Formula; Space group; Method; Result
Ba2Pt6ZnGe; C2/m; r2SCAN; "occupation n_4s per Ge atom 1.5; Ge 4s-band center vs. E_F (occupied states) -9.37 eV; occupation n_4p per Ge atom 3.0; Ge 4p-band center vs. E_F (occupied states) -3.81 eV"
ErV2Ga4; I4/mmm; r2SCAN; "NN Ga–Ga separation 2.58 Å; NN V–V separation 2.64 Å; nearest-neighbour bond length d(Er–Ga) 2.83 Å"
monoclinic MnRuAs6; C2/m; r2SCAN; "magnetization 0.22 T; spin polarisation at the Fermi level -49 %"
RhCu5Al6; Cmmm; r2SCAN; "imaginary part of the interband dielectric function at 3 eV 16; imaginary part of the interband dielectric function at 5 eV 6.9"
tetragonal Th2Hg; I4/mcm; r2SCAN; ρ × λ (worst axis) 15.3 ×10⁻¹⁶ Ω m²
rhombohedral YSc2Rh9; R-3m; r2SCAN; "real part of the relative permittivity at 633 nm -11; imaginary part of the dielectric function at 633 nm 28"
monoclinic CrF3·2H2O; P21/c; r2SCAN+U+rVV10; m_e* along [101] 0.74 m₀
rhombohedral Cs2TiW3O12; R-3m; r2SCAN shifted to the HSE06 gap; "energy at which direct absorption first reaches 1 per micrometre 4.08 eV; calculated absorption threshold measured from the band-gap energy 0.23 eV; energy at which direct absorption first reaches 10 per micrometre 4.60 eV; optical absorption coefficient for vertical transitions at a wavelength of 589 nm 0.00 per μm; ideal solar cell efficiency for a 0.5 μm thick absorber with direct absorption only 0.0 %"
tetragonal BaNiBiAs; P4/nmm; r2SCAN+rVV10; mass density 7.48 g/cm3
orthorhombic Y2Rh2Ir3B4; Fmmm; r2SCAN; "occupation n_4d per Y atom 1.9; Y 4d-band center vs. E_F (occupied states) -3.38 eV; occupation n_4d per Rh atom 8.2; Rh 4d-band center vs. E_F (occupied states) -3.46 eV; occupation n_5d per Ir atom 7.8; Ir 5d-band center vs. E_F (occupied states) -4.38 eV"
monoclinic Mg3RhIn; C2/m; r2SCAN; formation enthalpy -0.29 eV atom⁻¹
rhombohedral Mn2CrVTe6; R3; r2SCAN+rVV10; magnetic moment 1.31 μB per atom